Computed values

optB88-vdW//rev-vdW-DF2 predicts that loss of one Br atom from adsorbed SiBrCl to the surface, forming SiCl* and Br*, on Si-terminated MoSi₂(112) in the tetragonal phase (remark: not checked against measurements; the surface itself rearranges) has a reaction energy E_rxn, non-interacting separate adsorbates of -0.20 eV.
r2SCAN on r2SCAN+rVV10 geometries predicts that the reaction Si-O + H2 → Si-H + H-O of one molecule with one Si-O bond in amorphous Si₄₂C₁₀O₆₄ cell representing H-free SiOC with 9 at.% C (one typical bond, r = 1.61 Å, θ(Si–O–Si) = 129°, nearest neighbors of attacked Si: 4 O, of leaving O: 2 Si) (remark: the same calculation in r2SCAN+rVV10 missed its lab check on reaction energies; the glass is a bond-switching model; the attacked bond doesn't fully break) has an E(product) − E(empty glass) − E(free molecule) of 1.56 eV.
optB88-vdW//rev-vdW-DF2 gives the reaction Al(CH3)3Cl* + MoCl4* → Al(CH3)2Cl* + Mo(CH3)Cl4* on Mo(321) (remark: this method puts whole depositions too far uphill) a reaction energy E_rxn, non-interacting separate adsorbates of -0.28 eV.
rev-vdW-DF2 predicts that the reaction cymene* + O* → cyclo[C(CH(CH3)2)CHCHC(CH2)CHCH]* + OH* on Ru(0001) (cymene: p-cymene) (remark: not checked against measurements) has a reaction energy E_rxn, non-interacting separate adsorbates of 0.15 eV.
r2SCAN+rVV10//rev-vdW-DF2 predicts that the reaction Al(iPr-amd)(CH3)2* → Al(CH3)2* + iPr-amd* on Al-terminated θ-CuAl2(001) (iPr-amd: N,N'-diisopropylacetamidinate) (remark: this method puts whole depositions too far uphill) has a reaction energy E_rxn, non-interacting separate adsorbates of -0.11 eV.
RPBE//rev-vdW-DF2 gives the surface reaction CH₂CH* + O* ⟶ C₂H₂* + OH* on the Ir(111) slab (remark: not checked against measurements) a reaction energy E_rxn, non-interacting separate adsorbates of -0.09 eV.
r2SCAN+rVV10 predicts that the reaction Ru(cymene)(chd) → Ru(cymene)* + chd (Ru(cymene)(chd) = (1,3-cyclohexadiene)(p-cymene)ruthenium) on methylated amorphous SiO2 (a model of SiOCH), with 2.8 Si-CH3 and 1.4 OH per nm² (1.45 nm² cell) (remark: not checked against measurements; one patch of a glass that a learned potential made; the slab may have a lower form) has a net reaction energy with reactants and products at infinite separation of 3.01 eV.
PBE0-D3(BJ) on r2SCAN+rVV10 geometries gives the reaction Si-H + HBr → Si-Br + H2 of one molecule with one Si-H bond in hydrogenated amorphous silicon nitride (a-SiN:H, 20 at.% H, Si₄₄N₆₂H₂₆ supercell) (one typical site, r(Si–H) = 1.48 Å, CN of attacked Si = 1 H + 3 N, CN of leaving H = 1 Si) (remark: the same calculation in r2SCAN+rVV10 missed its lab check on reaction energies; the glass is a bond-switching model) a final-state energy relative to the free reactant molecule and pristine glass (by-product in the gas phase, negative if exoergic) of -0.25 eV.
r2SCAN+rVV10//rev-vdW-DF2 predicts that CH* → C* + H* on Al/Rh-terminated RhAl(110) (remark: not checked against measurements) has a reaction energy E_rxn, non-interacting separate adsorbates of 0.58 eV.
rev-vdW-DF2 gives the reaction CCHCHC* → CHCHC* + C* on Si/Ti-terminated C54-TiSi2(131) (axes a < b < c) (remark: not checked against measurements; the surface itself rearranges) a reaction energy E_rxn, non-interacting separate adsorbates of 0.52 eV.
r2SCAN+rVV10 gives the reaction SiHCl3(g) → SiCl3* + H* (dissociative adsorption) at neighbouring atoms of two dimers in one row (bare Ge and bare Ge) on bare Si(001)-2×1 surface (lateral cell area of 2.36 nm²) (remark: not checked against measurements; a state with two lone dangling bonds may have a lower, spin-polarized form) an E(product) − E(separated reactants) of -1.75 eV.
r2SCAN+rVV10 gives the reaction Hf(NMe2)4 → C8H23HfN4* + H* (by C-H scission; Hf(NMe2)4 = tetrakis(dimethylamido)hafnium) at a full inhibitor layer of (dimethylamino)trimethylsilane (bound by SiMe3(NMe2) → SiC5H14N* + ½ H2; 2.0 per nm²), less one molecule per cell, on pristine Co(0001) (slab cell with a surface area of 1.47 nm²) (remark: not checked against measurements) a ΔE, separated reactants → adsorbed products of -2.06 eV.
r2SCAN+rVV10//rev-vdW-DF2 gives H abstraction from SiH₃OCH(CH₂N(CH₃)₂)(CH₃)* by the Si-terminated NiSi₂(111) surface to give SiH₂OCH(CH₂N(CH₃)₂)(CH₃)* and H* (remark: not checked against measurements) a reaction energy E_rxn, non-interacting separate adsorbates of -1.10 eV.
HSE06-D3(BJ)//r2SCAN+rVV10 gives the etch step (*N)2SiF2 + HF(g) + H2O(g) → (*N)SiF3 + *NH + H2O(g) (HF breaking the Si-N back bond, with H2O as the proton's relay; once the site has reacted with 1 HF) on amorphous Si₃N₄ substrate covered with NH₂ at 4.3 per nm² and NH at 4.3 per nm² (fourfold-coordinated Si, initially 1.59/1.61 Å from its F neighbors and 1.73/1.75 Å from its N neighbors, 1.73 Å bond dissociates, 1.16 nm² simulation cell) (remark: not checked against measurements; its edge-sharing tetrahedra may be unusually reactive; one patch of a glass that a learned potential made; one site of one small amorphous model; the surface is metastable, as it has a lower form) a reaction energy ΔEr (free reactants → free products) of -0.10 eV and an energy change on forming the adsorbed products from the separated reactants of -0.63 eV.
rev-vdW-DF2 predicts that the reaction AlH2(Me-amd)* → AlH(Me-amd)* + H* on Rh(111) (Me-amd: N,N'-dimethylacetamidinate) (remark: this method puts whole depositions too far uphill; a bond is so stretched that an adsorbate may be little more than its pieces) has a reaction energy E_rxn, non-interacting separate adsorbates of -0.14 eV.
rev-vdW-DF2//r2SCAN+rVV10 predicts that the reaction Ru(tmm)(CO)3 → Ru(tmm)(CO)2* + CO* (Ru(tmm)(CO)3 = tricarbonyl(trimethylenemethane)ruthenium) at a full inhibitor layer of aniline (bound by aniline → C6H6N* + H*; 2.7 per nm²) on clean (010) surface of orthorhombic NiSi (Pnma, b < a and b < c) (slab cell with a surface area of 1.13 nm²) (remark: not checked against measurements; the slab has a lower form) has a ΔE, separated reactants → adsorbed products of 0.44 eV.
rev-vdW-DF2//r2SCAN+rVV10 predicts that the reaction HfCl4 → HfCl3* + Cl* at a full inhibitor layer of N,N-dimethylaniline (bound by PhNMe2 → C8H10N* + ½ H2; 2.0 per nm²), less one molecule per cell, on pristine W(110) (slab cell with a surface area of 1.48 nm²) (remark: not checked against measurements) has a ΔE, separated reactants → adsorbed products of -2.91 eV.
rev-vdW-DF2//r2SCAN+rVV10 gives the etch step H(g) → H (on the site's own Si), with the surface's Ge-Si parted (the first reaction of H• near the Si-Si dimer bond of (*Ge)2(*SiH)SiH; Ge in place of two of the site's Si neighbours) on H-terminated Si(100)-(2×1), one H per dimer atom (A = 1.18 nm² per surface cell) (remark: not checked against measurements) an energy of the product relative to the separated reactants of -1.29 eV.
r2SCAN+rVV10 gives the reaction HfCp(NMe2)3 → C11H22HfN3* + H* (by C-H scission; HfCp(NMe2)3 = (cyclopentadienyl)tris(dimethylamido)hafnium) at a full inhibitor layer of methanesulfonic acid (bound by MeSO3H → CH3SO3* + ½ H2; 5.4 per nm²), less one molecule per cell, on pristine Cu(111) (slab cell with a surface area of 1.48 nm²) (remark: not checked against measurements; the inhibitors move aside, over an unknown barrier; the reference layer relaxed to a lower form) a ΔE, separated reactants → adsorbed products of -1.12 eV.
r2SCAN+rVV10//rev-vdW-DF2 predicts that loss of one H atom from adsorbed TaHCl₄ to the surface, forming TaCl₄* and H*, on Al-terminated Al₃Ta(110) (remark: this method puts whole depositions too far uphill; the program warned about an electronic state) has a reaction energy E_rxn, non-interacting separate adsorbates of -0.15 eV.
PBE0-D3(BJ) on r2SCAN+rVV10 geometries gives the reaction Si-OH + H2O → Si-OH + H2O of one molecule with one Si-OH bond in non-crystalline SiO₂ with 1 mol of OH per 6 mol of Si (simulation cell Si₃₆O₇₅H₆) (scissile bond 1.61 Å, one site picked for a low-lying TS, Si reaction center bound to 4 O, departing O bound to 1 H and 1 Si at 120° from the scissile bond) (remark: the same calculation in r2SCAN+rVV10 missed its lab check on reaction energies; the glass is a bond-switching model; an exchange, so it measures only a rearrangement of the glass) a final-state energy relative to the free reactant molecule and pristine glass (by-product in the gas phase, negative if exoergic) of -0.01 eV.
r2SCAN+rVV10//rev-vdW-DF2 predicts that the reaction Ru(chd)(CO)3* → Ru(cyclo[CH2CHCHCHCHCH])(CO)3* + H* on Al-terminated RuAl(100) (chd: 1,3-cyclohexadiene) (remark: this method puts whole depositions too far uphill; an adsorbed state has a lower form, perhaps behind a barrier) has a reaction energy E_rxn, non-interacting separate adsorbates of -0.24 eV.
RPBE//rev-vdW-DF2 gives AlF* dissociation to Al* and F* on Al-terminated Al₃Ti(110) (remark: this method puts whole depositions too far uphill) a reaction energy E_rxn, non-interacting separate adsorbates of 0.38 eV.
optB88-vdW//rev-vdW-DF2 predicts that the reaction CH3NHCHC* → CH2NHCHC* + H* on Ni(111) (remark: not checked against measurements) has a reaction energy E_rxn, non-interacting separate adsorbates of 0.19 eV.
r2SCAN+rVV10//rev-vdW-DF2 gives Mo(NH)F₃* → MoNF₃* + H* on the Mo/N-terminated β-Mo₂N(001) surface (remark: this method puts whole depositions too far uphill) a reaction energy E_rxn, non-interacting separate adsorbates of 0.00 eV.
r2SCAN+rVV10 predicts that the etch step *OH + *OH → *O + H2O(g) (H2O forming from OH and a neighbouring OH; once the site has reacted with 2 HF) on bare amorphous HfO₂ surface (A = 1.19 nm² per surface cell) (remark: not checked against measurements; one patch of a glass that a learned potential made; the initial surface may have a lower form) has an overall reaction energy to the desorbed products of 2.17 eV and a reaction energy with the products still adsorbed of 1.05 eV.
r2SCAN+rVV10 gives the reaction HfCl4 → HfCl3* + Cl* at a full inhibitor layer of ethanol (bound by EtOH → C2H5O* + ½ H2; 6.7 per nm²), less one molecule per cell, on bare (100) face of TiN (slab cell with a surface area of 1.78 nm²) (remark: not checked against measurements) a ΔE, separated reactants → adsorbed products of -2.92 eV.
optB88-vdW//rev-vdW-DF2 gives *ScHCl₂ → *ScCl₂ + *H on the Al/Sc-terminated Al₃Sc(111) facet (remark: this method puts whole depositions too far uphill) a reaction energy E_rxn, non-interacting separate adsorbates of -0.09 eV.
optB88-vdW//rev-vdW-DF2 predicts that the reaction RhCp(CO)* → Rh(Cp)* + CO* on Si-terminated MnP-type RhSi(011) (axes b < a < c) (remark: this method puts whole depositions too far uphill) has a reaction energy E_rxn, non-interacting separate adsorbates of -0.12 eV.
optB88-vdW//rev-vdW-DF2 gives loss of one F atom from adsorbed SiFI₃ to the surface, forming SiI₃* and F*, on Si-terminated Mo₃Si(110) (remark: not checked against measurements) a reaction energy E_rxn, non-interacting separate adsorbates of -0.05 eV.
RPBE//rev-vdW-DF2 predicts that the reaction HiPr-amd* → iPr-amd* + H* on Co/Si-terminated CoSi(100) (HiPr-amd: N,N'-diisopropylacetamidine, iPr-amd: N,N'-diisopropylacetamidinate) (remark: not checked against measurements) has a reaction energy E_rxn, non-interacting separate adsorbates of -0.57 eV.
r2SCAN+rVV10 gives the reaction [C6H6N]* + MoO2Cl2 → Cl* + [C6H6N]MoO2Cl at a full inhibitor layer of aniline (bound by aniline + OH* → C6H6N* + H2O; 4.3 per nm²) on amorphous InGaZnO₄ surface with an OH density of 6.9 nm⁻² (slab cell with a surface area of 1.16 nm²) (remark: not checked against measurements; one patch of a glass that a learned potential made; the slab has a lower form) a ΔE, separated reactants → adsorbed products of -0.92 eV and a net reaction energy with reactants and products at infinite separation of -0.12 eV.